Ra2Pa2O7 (Fd-3m) was studied in r²SCAN, where its shear modulus equals 53 GPa and its Young's modulus equals 138 GPa.
Within r²SCAN, Ta₃Hf₂Ba₄CsO₁₆ (No. 123) is found to have a shear modulus of 56 GPa and a Young's modulus of 143 GPa.
monoclinic ZrO₂ (No. 14) was studied in r²SCAN, where its shear modulus equals 92 GPa and its Young's modulus equals 237 GPa. Measurements on ZrO2 (P21/c) find a shear modulus of 97 GPa (baddeleyite) and a Young's modulus of 240 GPa (monoclinic, ceramic).
Within r²SCAN, GaNiGe (No. 166) is found to have a shear modulus of 41 GPa and a Young's modulus of 111 GPa.
Within r2SCAN+rVV10, MoTeSe (Pnnm) is found to have a shear modulus of 30 GPa and a Young's modulus of 73 GPa.
CuAu-type InCuS₂ was studied in r²SCAN, where its shear modulus equals 27 GPa and its Young's modulus equals 73 GPa.
SnTi₄C₃ (No. 194) was studied in r²SCAN, where its shear modulus equals 138 GPa and its Young's modulus equals 331 GPa.
Within r²SCAN, Nb₅Rb₂O₈ (No. 123) is found to have a shear modulus of 83 GPa and a Young's modulus of 200 GPa.